compound, system, theory, remark, distance from the film's outermost cations to the electrode's first plane [Å], buckling of the electrode's first plane [Å], Bader charge of the nearer half of the electrode [e/nm²], mean Bader charge of the film's outermost O [e], greatest height of the film's O beyond its outermost cations [Å]
a shorted capacitor of polar (Pca21) Hf0.5Zr0.5O2 (001) between NiO2-ended LaNiO3(001) electrodes, "8 cation planes thick, ordered alloy, cubic perovskite LaNiO3 strained to fit the film, abrupt single-domain model, polarization counted from cubic fluorite, at the interface that the polarization points away from", r²SCAN+rVV10, not checked against measurements; the electrode is strained by up to 6.2%; an electrode reconstructed, 2.56, 1.03, -1.16, -1.04, 0.92
"short-circuited Cr/o-Hf0.5Zr0.5O2/Cr heterostructure (polar Pca2_1 phase, all layers (111)-oriented)", "6 cation planes thick, ordered alloy, bcc Cr strained to fit the film, abrupt single-domain model, polarization counted from cubic fluorite, at the interface that the polarization points away from", r²SCAN+rVV10, not checked against measurements; the electrode is strained by up to 6.0%, 2.38, 0.20, 2.85, -1.33, 1.26
a shorted capacitor of polar (Pca21) Hf0.5Zr0.5O2 (001) between W(110) electrodes, "4 cation planes thick, ordered alloy, bcc W strained to fit the film, abrupt single-domain model, polarization counted from cubic fluorite, at the interface that the polarization points toward", r²SCAN+rVV10, not checked against measurements, 2.54, 0.33, -0.14, -1.26, 0.89
T-phase (P4mm) BaTiO3 (001) layer between two grounded Ag (001) contacts, "17 cation planes thick, ending in BaO, fcc Ag strained to fit the film, abrupt single-domain model, at the interface that the polarization points toward", r²SCAN+rVV10, not checked against measurements, 3.25, 0.16, -0.99, -1.26, -0.08